[transition-state theory on r2SCAN+rVV10] a-SiO2 (4.1 OH/nm²), reaction O-H* + Hf(OiPr)4 → O-Hf(OiPr)3* + iPrOH (Hf(OiPr)4 = tetraisopropoxohafnium) at a full inhibitor layer of (dimethylamino)trimethylsilane (bound by SiMe3(NMe2) + H* → SiC3H9* + C2H7N; 2.8 per nm²), less one molecule per cell,, 1.45 nm² cell, gas at 10 Pa (remark: not checked against measurements; one patch of a glass that a learned potential made; the slab has a lower form; with estimated vibrations): Arrhenius activation energy for product desorption into the gas phase at 250 °C = 0.96 eV, log10 of the frequency factor for desorption of the gaseous product in s⁻¹ at 250 °C = 17.6, log10(k_des/s⁻¹) of the gaseous product at 250 °C = 8.4